Computed values

Compound  Method  Remark  d_min(Ti–Si), adsorbate Ti to surface Si [Å]  Nearest-neighbour distance from adsorbate Ti to surface Ti [Å]  d_min(C–Ti), adsorbate C to surface Ti [Å]  d_min(H–Ti), adsorbate H to surface Ti [Å]  Longest titanium-carbon bond length in the adsorbate [Å]  Longest C–C bond in the adsorbed species [Å]
TiCp2 adsorbed on Si-terminated TiSi(210) (axes b < c < a)  rev-vdW-DF2  the surface itself rearranges  2.48  2.97  2.35  2.11  2.56  1.44